Computed values

Rb2CaBrCl3 (Immm) was studied in r2SCAN+rVV10, where its hole effective mass along b equals 2.8 mₑ, its effective mass of holes in the c direction equals 7.3 mₑ and its hole effective mass along a equals 37 mₑ. Within r2SCAN+rVV10, CsNa2I3 (Immm) is found to have a hole effective mass along b of 1.0 mₑ, a hole effective mass along a of 2.1 mₑ and an effective mass of holes in the c direction of 2.1 mₑ. Li2BaCaP2 (P-3m1) was studied in r2SCAN, where its mh* (ab plane) equals 0.70 mₑ and its effective mass of holes in the c direction equals 0.17 mₑ. CsRb3K4Br8 (R-3m) was studied in r2SCAN+rVV10, where its mh* (ab plane) equals 3.6 mₑ and its effective mass of holes in the c direction equals 3.8 mₑ. RbK5O3 (C2/m) was studied in r2SCAN+rVV10, where its effective hole mass 12° away from the [10−1] direction equals 2.2 mₑ, its mh* along [101] equals 8.4 mₑ and its hole effective mass along b equals 21 mₑ. Cs3Al2H9 (P63/mmc) was studied in r2SCAN, where its mh* (ab plane) equals 3.6 mₑ and its effective mass of holes in the c direction equals 3.7 mₑ. Within r2SCAN+rVV10, CsAcMnS4 (P21/m) is found to have a mh* (4° from a) of 5.1 mₑ and a hole effective mass along b of 28 mₑ. Ta2VSe2S4 (Cm) was studied in r2SCAN+rVV10, where its hole effective mass along a equals 3.1 mₑ, its hole effective mass along b equals 4.1 mₑ and its hole effective mass mh* normal to the (001) plane equals 45 mₑ. NdSmBr5 (P21/m) was studied in r2SCAN+rVV10, where its hole effective mass along b equals 2.8 mₑ and its m* of holes at 2° from the c-axis equals 46 mₑ. AlAs3O9 (Cc) was studied in r2SCAN, where its mh* (10° from a*) equals 2.4 mₑ and its m* of holes at 10° from the c-axis equals 44 mₑ. RbAgBaBr4 (P21/m) was studied in r2SCAN+rVV10, where its hole effective mass along b equals 0.54 mₑ, its mh* (20° from a*) equals 16 mₑ and its effective hole mass 10° away from the [10−1] direction equals 40 mₑ. Pb2CuO2BrCl (Cm) was studied in r2SCAN+rVV10, where its mh* (12° from a) equals 0.83 mₑ, its hole effective mass at 12 degrees from the direction perpendicular to the ab plane equals 1.7 mₑ and its hole effective mass along b equals 3.6 mₑ.